monoclinic KH2PO3S (Cm) by BSE on r2SCAN => linear dichroism of the S K edge 0.80 Mb, depth of the S K edge's first peak under the conduction band by the Bethe-Salpeter equation 3.3 eV
orthorhombic AgPS (Pnma) by BSE on r2SCAN => linear dichroism of the S K edge 0.33 Mb, depth of the S K edge's first peak under the conduction band by the Bethe-Salpeter equation -0.5 eV
triclinic LiMoS2 (P-1) by BSE on r2SCAN => linear dichroism of the S K edge 0.40 Mb, depth of the S K edge's first peak under the conduction band by the Bethe-Salpeter equation 0.4 eV
Ag2HgSnSe2S2 (C2) by BSE on r2SCAN => linear dichroism of the S K edge 0.18 Mb, depth of the S K edge's first peak under the conduction band by the Bethe-Salpeter equation -0.9 eV
orthorhombic AgPtPS2 (Cmc21) by BSE on r2SCAN => linear dichroism of the S K edge 0.26 Mb, depth of the S K edge's first peak under the conduction band by the Bethe-Salpeter equation -0.1 eV
monoclinic GeSeS (P21/c) by BSE on r2SCAN => linear dichroism of the S K edge 0.46 Mb, depth of the S K edge's first peak under the conduction band by the Bethe-Salpeter equation 0.9 eV
monoclinic Cu2ZnGeSe2S2 (C2) by BSE on r2SCAN => linear dichroism of the S K edge 0.29 Mb, depth of the S K edge's first peak under the conduction band by the Bethe-Salpeter equation 0.4 eV
orthorhombic Sr(SH)I (Pnma) by BSE on r2SCAN => linear dichroism of the S K edge 0.43 Mb, depth of the S K edge's first peak under the conduction band by the Bethe-Salpeter equation 1.7 eV
triclinic Ag2CdSnSeS3 (P1) by BSE on r2SCAN => linear dichroism of the S K edge 0.42 Mb, depth of the S K edge's first peak under the conduction band by the Bethe-Salpeter equation -0.2 eV
orthorhombic Cu3PS4 (Pmn21) by BSE on r2SCAN => linear dichroism of the S K edge 0.33 Mb, depth of the S K edge's first peak under the conduction band by the Bethe-Salpeter equation 1.0 eV
orthorhombic AgAlSnS4 (Imma) by BSE on r2SCAN => linear dichroism of the S K edge 0.33 Mb, depth of the S K edge's first peak under the conduction band by the Bethe-Salpeter equation -0.1 eV
monoclinic Cu2MgIn2S5 (Cm) by BSE on r2SCAN => linear dichroism of the S K edge 0.47 Mb, depth of the S K edge's first peak under the conduction band by the Bethe-Salpeter equation -0.8 eV
orthorhombic Ba5In4Te4S7 (Imm2) by BSE on r2SCAN => linear dichroism of the S K edge 0.26 Mb, depth of the S K edge's first peak under the conduction band by the Bethe-Salpeter equation 0.6 eV
Dy3CuSiS7 (P63) by BSE on r2SCAN => linear dichroism of the S K edge 0.03 Mb, depth of the S K edge's first peak under the conduction band by the Bethe-Salpeter equation -2.1 eV
monoclinic Na2Pb3S4 (C2/m) by BSE on r2SCAN => linear dichroism of the S K edge 0.13 Mb, depth of the S K edge's first peak under the conduction band by the Bethe-Salpeter equation -0.9 eV
monoclinic KNdGeS4 (P21) by BSE on r2SCAN => linear dichroism of the S K edge 0.53 Mb, depth of the S K edge's first peak under the conduction band by the Bethe-Salpeter equation 1.3 eV
monoclinic K3DyAs2S8 (C2/c) by BSE on r2SCAN => linear dichroism of the S K edge 0.68 Mb, depth of the S K edge's first peak under the conduction band by the Bethe-Salpeter equation 1.8 eV